According to r2SCAN+rVV10//rev-vdW-DF2, *TaBr₅ + *AlI₃ → *AlBrI₃ + *TaBr₄ on Al-terminated Al₃Ta(110) (remark: the same calculation in rev-vdW-DF2 missed its lab check; further bonds break past the saddle) has an activation barrier from the separately adsorbed reactants of 0.94 eV.
At the r2SCAN+rVV10//rev-vdW-DF2 level, the reaction NH* + O* → OH* + N* on Si-terminated NbSi₂(101̄2) (remark: the same calculation in rev-vdW-DF2 missed its lab check; the surface itself rearranges) shows an activation barrier from the separately adsorbed reactants of 1.13 eV.
At the optB88-vdW//rev-vdW-DF2 level, N(CH₃)₂(a) + CH₃OH(a) → HN(CH₃)₂(a) + CH₃O(a) on a Mo(321) surface (remark: the same calculation in rev-vdW-DF2 missed its lab check) shows an activation barrier from the separately adsorbed reactants of 0.47 eV.
At the optB88-vdW//rev-vdW-DF2 level, Al(CH₃)₃Cl(a) + WCl₄(a) → Al(CH₃)₂Cl(a) + W(CH₃)Cl₄(a) on a W(110) surface (remark: the same calculation in rev-vdW-DF2 missed its lab check; a bond is so stretched that an adsorbate may be little more than its pieces; the barrier may be far too high, as the path may not begin at the reactant's lowest pose; the path may not begin at the reactant's pose; only an estimate, as no saddle converged) shows an activation barrier from the separately adsorbed reactants of 1.52 eV.
According to rev-vdW-DF2, Co(tmeda)Cl₂* + Al(CH₃)₃* → Co(tmeda)Cl* + Al(CH₃)₃Cl* on the Al/Co-terminated CoAl(110) surface (tmeda: tetramethylethylenediamine) (remark: this method missed its lab check; the program warned about an electronic state; only an estimate, as no saddle converged; further bonds break past the saddle) has an activation barrier from the separately adsorbed reactants of 1.65 eV.
According to rev-vdW-DF2, the surface reaction CCHCHCHCHC* + O* ⟶ CCHCHCCHC* + OH* on the Rh(111) slab (remark: this method missed its lab check) has an activation barrier from the separately adsorbed reactants of 1.36 eV.
According to RPBE//rev-vdW-DF2, the reaction NH₂* + O* → NH* + OH* on Al-terminated θ-CuAl₂(001) (remark: the saddle has no imaginary mode on a rigid slab) has an activation barrier from the separately adsorbed reactants of 1.25 eV.
At the RPBE//rev-vdW-DF2 level, the reaction TiBr* + H* → Ti* + HBr* on Al-terminated Al₃Ti(110) (remark: the program warned about an electronic state; a lower minimum lies just before the saddle; the saddle is mainly another motion than the bond's breaking) shows an activation barrier from the separately adsorbed reactants of 2.29 eV.
At the optB88-vdW//rev-vdW-DF2 level, the reaction ZrI2* + H* → ZrI* + HI* on Si-terminated ZrSi2(021) (axes c < a < b) (remark: the same calculation in rev-vdW-DF2 missed its lab check; probably too high; only an estimate, as no saddle converged) shows an activation barrier from the separately adsorbed reactants of 2.36 eV.
At the optB88-vdW//rev-vdW-DF2 level, the reaction Si3H8* + Br* → SiH3SiH2SiH2* + HBr* on Si-terminated C54-TiSi2(111) (remark: the same calculation in rev-vdW-DF2 missed its lab check) shows an activation barrier from the separately adsorbed reactants of 1.16 eV.
According to RPBE//rev-vdW-DF2, the reaction Ir(acac)* + O* → Ir(CH3C(O)CC(CH3)O)* + OH* on Ir(111) (acac: acetylacetonate) has an activation barrier from the separately adsorbed reactants of 1.04 eV.
According to RPBE//rev-vdW-DF2, the reaction Ru(EtCp)2* + H* → Ru(EtCp)* + EtCpH* on Ru/Si-terminated CsCl-type RuSi(110) (EtCpH: 1-ethylcyclopentadiene) (remark: the path may rise further; only an estimate, as no saddle converged) has an activation barrier from the separately adsorbed reactants of 0.36 eV.
At the RPBE//rev-vdW-DF2 level, the surface reaction CH₃N(CH₃)CHCN(CH₃)CH₃* + O* ⟶ CH₃N(CH₂)CHCN(CH₃)CH₃* + OH* on the Co(0001) slab shows an activation barrier from the separately adsorbed reactants of 1.45 eV.
At the r2SCAN+rVV10//rev-vdW-DF2 level, NH₃* + F* → NH₂* + HF* on the N-terminated ε-TaN(101̄1) surface (remark: the same calculation in rev-vdW-DF2 missed its lab check; the saddle has no imaginary mode on a rigid slab; a reactant or product has no intact minimum) shows an activation barrier from the separately adsorbed reactants of 2.13 eV.
At the RPBE//rev-vdW-DF2 level, the surface reaction CH₂C(CH)O* + O* ⟶ CH₂C(C)O* + OH* on the Pt(111) slab shows an activation barrier from the separately adsorbed reactants of 1.42 eV.
According to r2SCAN+rVV10//rev-vdW-DF2, the surface reaction RuF₅* + Al* ⟶ RuF₄* + AlF* on the Ru(0001) slab (remark: the same calculation in rev-vdW-DF2 missed its lab check; further bonds break past the saddle) has an activation barrier from the separately adsorbed reactants of 0.19 eV.
At the rev-vdW-DF2 level, the reaction H2* + Cl* → HCl* + H* on Ni-terminated δ-Ni2Si(100) (axes b < a < c) (remark: this method missed its lab check; only an estimate, as no saddle converged) shows an activation barrier from the separately adsorbed reactants of 1.12 eV.
According to r2SCAN+rVV10//rev-vdW-DF2, the reaction AlH(CH3)2I* + TiI3* → Ti(CH3)I3* + AlH(CH3)I* on Al-terminated γ-TiAl(110) (remark: the same calculation in rev-vdW-DF2 missed its lab check; an adsorbate has partly split; the energy of spin polarization is rev-vdW-DF2's; only an estimate, as no saddle converged; the slab's lower magnetic state isn't used) has an activation barrier from the separately adsorbed reactants of 0.20 eV.
At the RPBE//rev-vdW-DF2 level, the reaction H2O* + O* → 2 OH* on Si-terminated PtSi(011) (axes b < a < c) (remark: the surface itself rearranges) shows an activation barrier from the separately adsorbed reactants of 0.00 eV.
At the RPBE//rev-vdW-DF2 level, *MoBr₄ + *SiI₃ → *MoBr₃ + *SiBrI₃ on Si-terminated Mo₃Si(110) shows an activation barrier from the separately adsorbed reactants of 1.12 eV.
At the optB88-vdW//rev-vdW-DF2 level, the surface reaction CH₃CH(CH₃)NC(CH₃)N* + O* ⟶ CH₃C(CH₃)NC(CH₃)N* + OH* on the Cu(111) slab (remark: the same calculation in rev-vdW-DF2 missed its lab check) shows an activation barrier from the separately adsorbed reactants of 0.97 eV.
At the r2SCAN+rVV10//rev-vdW-DF2 level, *Ti(NH)Br + *H → *Ti(NH) + *HBr on the mixed N/Ti-terminated TiN(100) surface (remark: the same calculation in rev-vdW-DF2 missed its lab check; freeing the products takes more than this barrier; only an estimate, as no saddle converged; a reactant or product has no intact minimum) shows an activation barrier from the separately adsorbed reactants of 3.17 eV.
According to rev-vdW-DF2, H₂_ads + F_ads → HF_ads + H_ads on silicon-terminated IrSi(011) (indexed with b < a < c) (remark: this method missed its lab check) has an activation barrier from the separately adsorbed reactants of 1.42 eV.
According to rev-vdW-DF2, the reaction H2* + O* → OH* + H* on Si-terminated tetragonal WSi2(112) (remark: this method missed its lab check; the surface itself rearranges) has an activation barrier from the separately adsorbed reactants of 0.72 eV.
At the rev-vdW-DF2 level, the formation of NH₂* and HBr* from NH₃* and Br* on Si-terminated MoSi₂(101̄1) (hexagonal phase) (remark: this method missed its lab check; the surface itself rearranges) shows an activation barrier from the separately adsorbed reactants of 1.47 eV.
At the rev-vdW-DF2 level, the reaction Sc(Me-amd)* + H* → Sc* + HMe-amd* on Al/Sc-terminated Al3Sc(111) (HMe-amd: N,N'-dimethylacetamidine, Me-amd: N,N'-dimethylacetamidinate) (remark: this method missed its lab check; the saddle is only one stage's, and another may be higher; the barrier may be too low, as DFT didn't follow the whole path; DFT didn't follow the whole path) shows an activation barrier from the separately adsorbed reactants of 2.35 eV.
According to r2SCAN+rVV10//rev-vdW-DF2, the surface reaction CH₃CN* + O* ⟶ CH₂CN* + OH* on the Ni(111) slab (remark: the same calculation in rev-vdW-DF2 missed its lab check) has an activation barrier from the separately adsorbed reactants of 1.21 eV.
At the optB88-vdW//rev-vdW-DF2 level, the reaction H₂* + Cl* → HCl* + H* on Si-terminated CoSi₂(111) (remark: the same calculation in rev-vdW-DF2 missed its lab check) shows an activation barrier from the separately adsorbed reactants of 1.15 eV.